Calculated properties

Ga5AlSb6 (gallium aluminum antimonide) (P3m1) (ε_biax = +0.75% in the (11-20) plane) was studied in DFT (r2SCAN), where its strain-induced change in total energy equals 1.052 meV per atom and its ⟨σ_∥⟩ (tension positive) equals 0.839 GPa.
GeSi2O6 (C222) (uniaxial strain ε = +1% along [010]) was studied in DFT (PBEsol), where its strain-induced change in total energy equals 0.355 meV per atom and its axial stress under uniaxial loading (tensile positive) equals 0.834 GPa.
SnGe3 (tin germanide) (R3m) (ε_biax = +2% in the (11-20) plane) was studied in PET-MAD-S 1.6 (machine-learned potential), where its strain-induced change in total energy equals 6.923 meV per atom and its ⟨σ_∥⟩ (tension positive) equals 2.067 GPa.
Within r2SCAN+D3(BJ), Li4TaBiNb2O12 (R3) (uniaxial strain ε = -3% along [0001]) is found to have a strain-induced change in total energy of 6.450 meV per atom and an axial stress under uniaxial loading (tensile positive) of -6.402 GPa.